First-principles data

1. rhombohedral Ga2TeS (R3m, no. 160), ε_[1-100] = -2%, uniaxial: rev-vdW-DF2 average volume per atom 26.0 Å³/atom
2. cubic intermetallic BaPtSn (P213, no. 198): PET-OMat-S (machine-learned potential) average volume per atom 31.4 Å³/atom
3. monoclinic Si7C (Pm, no. 6): DFT-r2SCAN average volume per atom 17.3 Å³/atom
4. MgMnSe2 (P4/mmm), at 5 GPa: DFT-r2SCAN (remark: not the ground state) average volume per atom 19.2 Å³/atom